DFT-r2SCAN run on wurtzite GaSb (space group #186), -1% biaxial strain in the (0001) plane finished: lowest zone-center optical phonon frequency (negative if imaginary) = 42.38 cm^-1
HSE06@PBE run on Ni2In-type CaH2 finished: computed Eg = 1.7 eV
DFT-r2SCAN run on NaBiSn2O6 (sodium bismuth tin oxide) (space group #99), at 3 GPa finished: relative volume change = -1.998 %
PBE+D3(BJ) run on MgZnO2 (magnesium zinc oxide) (space group #166) finished: mean atomic volume = 10 Å3/atom
DFT-r2SCAN run on Mo2SSe3 (space group Imm2), +2% biaxial strain in the (010) plane finished: directional harmonic mean hole mass ⟨1/mh*⟩⁻¹ = 0.757 m_e
DFT-PBEsol run on TaVP2 (tantalum vanadium phosphide) (space group #25) finished: mean atomic volume = 14 Å3/atom
DFT-PBE run on C3Si (space group #160) finished: ρ = 3.253 g/cm³, mean nearest-neighbour distance = 1.648 Å, lattice parameter along the a axis = 2.838 Å, lattice parameter c = 14.08 Å, average C-site bond length (4 nearest neighbors) = 1.723 Å
DFT-PBEsol run on MoNiSi (molybdenum nickel silicide) (space group #216) finished: lowest zone-center optical phonon frequency (negative if imaginary) = 243.4 cm^-1